First-principles data

a-InGaZnO4 at a low density of 5.53 g/cm³, Zn atom (neighbours O at 1.93, 1.95, 1.98 and 2.00 Å; nearest metal Ga at 2.72 Å), defect-free, quenched sample 7
functional: LAK ΔSCF on r2SCAN geometries
remark: not checked against measurements; a learned potential made the glass
ΔBE(Zn 2p) relative to the Zn mean in the defect-free film: 0.02 eV